First-principles data

Calculations on the (111) face of La₃Rh₄Sn₁₃ (Pm3̄n) (outermost layer 3 Sn, subsurface 3 Sn and, on the other side, outermost layer 3 Sn, subsurface Sn and 3 Sn) with r2SCAN meta-GGA yield an avg. surface energy γs of 0.97 J/m^2 and a tensile surface stress averaged over both faces and all in-plane directions of 1.0 N/m.
With r2SCAN+rVV10 with HSE06 band edges, we obtain for Se vacancy in Sr2Si2Se5 (P21/c) (site 4e at 0.09 0.08 0.94) (remark: further charges may be stable) a (2+/0) CTL above the VBM of 0.67 eV, a (2+/0) CTL below the CBM of 2.18 eV, a (0/−) CTL above the VBM of 2.32 eV, a (0/−) CTL below the CBM of 0.53 eV, a (−/2−) CTL above the VBM of 2.38 eV and a (−/2−) CTL below the CBM of 0.47 eV.
Calculations on a small hole polaron in Ba₄Bi₂O (I4mm) with r2SCAN+rVV10 (remark: no self-trapped carrier was found) yield an energy gain of the trapped state over the delocalized state of 0.00 eV.
Calculations on the (101̄0) face of PdPt₃Cu₂ (P3̄m1) (outermost layer PtCu, subsurface PdPt) with r2SCAN meta-GGA yield an E_surf of 1.97 J/m^2.